DFT results

DFT-HSE06 gives Pd on a lattice site (Pd_Si) in diamond cubic elemental silicon [#227] (net spin 0 μB at charge +2 and 1 μB at charge +1) (remark: such values missed their lab check) a relaxation energy (charge +2, from the geometry of charge +1) of 0.13 eV, a Huang Rhys factor (charge +2, from the geometry of charge +1) of 8.6, an effective phonon energy (charge +2, along the +2/+1 configuration coordinate) of 15 meV, a relaxation energy (charge +1, from the geometry of charge +2) of 0.14 eV, a Huang Rhys factor (charge +1, from the geometry of charge +2) of 9.2 and an effective phonon energy (charge +1, along the +2/+1 configuration coordinate) of 15 meV.
HISS gives an oxygen–zinc divacancy (v_O–v_Zn) in indium gallium zinc oxide (InGaZnO4) [#10] (with its cations ordered, on the O site with 2 Ga + 2 Zn neighbours at a mean 1.99 Å, net spin 0 μB at charge +2 and 1 μB at charge +1, in a metastable form at charge +1) (remark: one charge is never the lowest (negative U); from an extrapolated curve; such values missed their lab check) a relaxation energy (charge +1, from the geometry of charge +2) of 1.20 eV and a Huang Rhys factor (charge +1, from the geometry of charge +2) of 44.